Simulation summary

spinel CdCr2S4 [Fd-3m], spins alternating (001) planes | PBE | density 4.201 g/cm³ | mean distance to the nearest neighbour 2.434 Å; vs experiment: CdCr2S4 (spinel, Fd-3m): density 4.259 g/cm³ (theoretical density of fully dense material)